Computed values

AM05 gives WTaGeSi3 (Cm) a theoretical band gap E_g of 0.00 eV.